Simulation summary

compound, system, method, remark, result
β-Si3N4(0001) bearing 6.0 NH2 groups and 6.0 NH groups per nm², "reaction Mo(CO)6 → Mo(CO)5* + CO (neutral ligand's displacement), lateral cell area of 1.50 nm²", HSE06-D3(BJ)//r2SCAN+rVV10, not checked against measurements, "adsorption energy before reaction (negative if bound) -0.48 eV; reaction energy (from the separated reactants to the separated products) 0.16 eV; reaction energy (from the separated reactants to the separated products, at the best site found) -0.08 eV; reaction energy (from the separated reactants to the adsorbed products, before desorption) 0.02 eV; desorption energy of the gaseous product 0.14 eV"
amorphous InGaZnO4, "In atom (bonded to 5 O; 3.04 Å from the defect) at interstitial H (charge -1; as a hydroxyl; nearest metals Ga at 2.3 Å, In at 2.4 Å, Ga at 2.4 Å, Ga at 2.6 Å and In at 3.0 Å)", HSE06 on r2SCAN geometries, "such values missed their lab check, which had only other elements; a learned potential made the glass; metals trap two of the electrons, and in HSE06 such forms are almost never as stable as charge +1; includes a lasting rearrangement of the glass", quadrupole coupling C_Q of ¹¹⁵In -184 MHz
isolated slab with 5 metal-atom layers built from bulk ferroelectric Pca21 Hf0.5Zr0.5O2 in the (111) orientation, "polar direction c, Hf/Zr/Hf/Zr plane sequence, each surface loses 2 O and gains as many NH per 45 Å² cell", r2SCAN+rVV10, not checked against measurements, mean bond length in cation layer 1 (counted from the polarization's positive face) 2.137 Å; mean bond length in cation layer 2 (counted from the polarization's positive face) 2.130 Å; mean bond length in cation layer 3 (counted from the polarization's positive face) 2.131 Å; mean bond length in cation layer 4 (counted from the polarization's positive face) 2.146 Å; mean bond length in cation layer 5 (counted from the polarization's positive face) 2.127 Å
Ga2Se3 monolayer in the α-In2Se3 structural family, "at +1% biaxial strain, in a form that is polar, but stacked as AbBaC, on the polar form's lattice", r2SCAN+rVV10, not checked against measurements, energy relative to the polar form 6.57 meV per 5-atom cell